Computed values

When an F atom (in a molecule with no bond to the surface; bonded to H; accepting 2 H bonds from O, donating an H bond to O) of intact adsorbed HF on hydroxylated (0001) surface of α-Al2O3 with a bridging OH density of 15.3 nm⁻² (coverage = 0.73/nm2) is calculated with r2SCAN+rVV10, the bond length F-H is 1.02 Å, the shortest hydrogen-bond length from H to its acceptor (accepted from O) is 1.97 Å, the hydrogen-bond length from H to its acceptor (donated to O) is 1.38 Å and the height above the adsorbate-free surface's top heavy atom is 2.1 Å.